Calculated properties

ωB97M-V with measured sublimation enthalpies predicts that the reaction MoO2F2(g) + 6 HCOOH(g) → Mo(s) + 6 CO2(g) + 3 H2(g) + 2 H2O(g) + 2 HF(g) (remark: this method missed its lab check) has a reaction enthalpy at 298 K of -1.63 eV. ωB97M(2) with measured sublimation enthalpies and rev-vdW-DF2's formation energy of the solid gives the reaction Ni(dmap)2(g) + 6 SiH2Cl2(g) → NiSi2(s) + 2 CH3N(CH3)CH2C(CH3)O(g) + 4 SiHCl3(g) + 5 H2(g) (dmap: 1-dimethylamino-2-propoxide) (remark: the same calculation in ωB97M-V missed its lab check) a reaction enthalpy at 298 K of 0.06 eV. ωB97M-V with measured sublimation enthalpies predicts that the reaction Pt(MeCp)(CH3)3(g) + H2(g) → Pt(s) + cyclo[C(CH2)CHCHCHCH](g) + 3 CH4(g) (remark: this method missed its lab check) has a reaction enthalpy at 298 K of -2.40 eV. CCSD(T) with measured sublimation enthalpies gives the reaction Ru(C2H5)Cp(CO)2(g) + 2/5 chd(g) → Ru(s) + 14/15 C6H6(g) + 19/10 C2H4(g) + 2 CO(g) (chd: 1,3-cyclohexadiene) a reaction enthalpy at 298 K of 1.38 eV. CCSD(T) with measured sublimation enthalpies and rev-vdW-DF2's formation energy of the solid gives the reaction Ir(C2H4)2Cp(g) + AlI3(g) + 1/2 H2(g) → IrAl(s) + CpH(g) + 2 C2H4(g) + 3/2 I2(g) a reaction enthalpy at 298 K of 1.57 eV. ωB97M(2) with measured sublimation enthalpies and rev-vdW-DF2's formation energy of the solid predicts that the reaction Ta((CH3)3CN)(N(CH3)2)3(g) + 4 SiH3Cl(g) → TaSi2(s) + CH3C(CH2)CH3(g) + 2 CH3NCH2(g) + 2 SiCl2(g) + 2 HCN(g) + 19/2 H2(g) (remark: the same calculation in ωB97M-V missed its lab check) has a reaction enthalpy at 298 K of 8.46 eV. CCSD(T) with measured sublimation enthalpies predicts that the reaction Ir(EtCp)(chd)(g) + 69/2 H2O2(g) → Ir(s) + 13 CO2(g) + 43 H2O(g) (chd: 1,3-cyclohexadiene) has a reaction enthalpy at 298 K of -114.45 eV. ωB97M-V with measured sublimation enthalpies and rev-vdW-DF2's formation energy of the solid gives the reaction 2 CoH(PF3)4(g) + 9 Al(N(CH3)2)3(g) → Co2Al9(s) + 8 PF3(g) + 27 CH3NCH2(g) + 29/2 H2(g) (remark: this method missed its lab check) a reaction enthalpy at 298 K of 36.30 eV. ωB97M-V with measured sublimation enthalpies predicts that the reaction Rh(hfac)(CO)2(g) + 1/2 BH3(g) → Rh(s) + 1/2 BH2OC(CF3)(CHC(CF3)(O))(g) + 1/2 Hhfac(g) + 2 CO(g) (Hhfac: hexafluoroacetylacetone (enol), hfac: hexafluoroacetylacetonate) (remark: this method missed its lab check) has a reaction enthalpy at 298 K of -0.66 eV. CCSD(T) with measured sublimation enthalpies and rev-vdW-DF2's formation energy of the solid gives MoCl5(g) + 13/4 SiH3CH3(g) → MoSi2(s) + 5/4 SiCl4(g) + 13/4 H2(g) + 13/4 CH4(g) a reaction enthalpy at 298 K of -7.55 eV. ωB97M-V with measured sublimation enthalpies and rev-vdW-DF2's formation energy of the solid predicts that the reaction RuH2(PF3)4(g) + Al(CH3)3(g) + 1/2 H2(g) → RuAl(s) + 4 PF3(g) + 3 CH4(g) (remark: this method missed its lab check) has a reaction enthalpy at 298 K of -0.99 eV. ωB97M(2) with measured sublimation enthalpies and rev-vdW-DF2's formation energy of the solid predicts that the reaction Ti(C6H6)2(g) + Al(C2H5)3(g) → TiAl(s) + 3/2 C6H6(g) + 9/2 C2H4(g) (remark: the same calculation in ωB97M-V missed its lab check) has a reaction enthalpy at 298 K of 2.06 eV. CCSD(T) with measured sublimation enthalpies and rev-vdW-DF2's formation energy of the solid predicts that the reaction 2 RuCl4(g) + 17 SiH2Cl2(g) → Ru2Si3(s) + 14 SiHCl3(g) + 10 H2(g) has a reaction enthalpy at 298 K of -16.56 eV. ωB97M-V with measured sublimation enthalpies and rev-vdW-DF2's formation energy of the solid gives the reaction Co(CO)4(g) + 2 SiH3N(CH3)2(g) → CoSi2(s) + 2 CH3NCH2(g) + 4 CO(g) + 4 H2(g) (remark: this method missed its lab check) a reaction enthalpy at 298 K of 1.16 eV. CCSD(T) with measured sublimation enthalpies and rev-vdW-DF2's formation energy of the solid predicts that the reaction Ru(chd)(CO)3(g) + 3 [AlH(CH3)2]2(g) → RuAl6(s) + chd(g) + 3 CO(g) + 6 CH3(g) + 6 CH4(g) (chd: 1,3-cyclohexadiene) has a reaction enthalpy at 298 K of 8.10 eV. CCSD(T) with measured sublimation enthalpies predicts that conversion of one TaCl5(g) with 5 Al(CH3)3(g) to Ta(s), releasing 5 Al(CH3)2Cl(g) and 5 CH3(g) has a reaction enthalpy at 298 K of 5.80 eV. ωB97M-V with measured sublimation enthalpies and rev-vdW-DF2's formation energy of the solid gives the reaction W(C6H6)2(g) + 2 SiH4(g) → WSi2(s) + 6 C2H2(g) + 4 H2(g), per W(C6H6)2 consumed (remark: this method missed its lab check) a reaction enthalpy at 298 K of 8.89 eV. ωB97M-V with measured sublimation enthalpies and rev-vdW-DF2's formation energy of the solid predicts that the reaction NbH3Cp2(g) + 2 SiH3CH3(g) → NbSi2(s) + 2 CpH(g) + 5/2 H2(g) + 2 CH4(g) (remark: this method missed its lab check) has a reaction enthalpy at 298 K of -1.53 eV. ωB97M-V with measured sublimation enthalpies and rev-vdW-DF2's formation energy of the solid gives the reaction 2 NiCp2(g) + SiH4(g) → Ni2Si(s) + 4 CpH(g) (remark: this method missed its lab check) a reaction enthalpy at 298 K of -3.34 eV. ωB97M-V with measured sublimation enthalpies and rev-vdW-DF2's formation energy of the solid gives the reaction Pt(CH3)2(cod)(g) + SiH2I2(g) → PtSi(s) + 4 C2H2(g) + 3 H2(g) + 2 CH3(g) + 2 I(g) (cod: 1,5-cyclooctadiene) (remark: this method missed its lab check) a reaction enthalpy at 298 K of 13.11 eV. ωB97M(2) with measured sublimation enthalpies and rev-vdW-DF2's formation energy of the solid gives the reaction NiCp2(g) + 3 SiH2Cl2(g) → NiSi(s) + 2 SiCl2(g) + 5 C2H2(g) + 2 H2(g) + 2 HCl(g) (remark: the same calculation in ωB97M-V missed its lab check) a reaction enthalpy at 298 K of 12.95 eV. CCSD(T) with measured sublimation enthalpies and rev-vdW-DF2's formation energy of the solid gives the reaction 13/3 Al(CH3)3(g) + TiF4(g) → Al3Ti(s) + 4/3 AlF3(g) + 13/2 C2H6(g) a reaction enthalpy at 298 K of -5.01 eV. ωB97M-V with measured sublimation enthalpies and rev-vdW-DF2's formation energy of the solid predicts that the reaction Ti(CH3)Cl3(g) + 4 Si2Cl6(g) + 2 H2(g) → TiSi2(s) + 6 SiCl4(g) + CH4(g) + 3 HCl(g) (remark: this method missed its lab check) has a reaction enthalpy at 298 K of -0.42 eV. ωB97M-V with measured sublimation enthalpies and rev-vdW-DF2's formation energy of the solid predicts that the reaction Co(CH2CHCH2)(CO)3(g) + 2 SiHCl3(g) + 1/2 H2(g) → CoSi(s) + SiCl4(g) + 3/2 C2H4(g) + 3 CO(g) + 2 HCl(g) (remark: this method missed its lab check) has a reaction enthalpy at 298 K of 0.52 eV.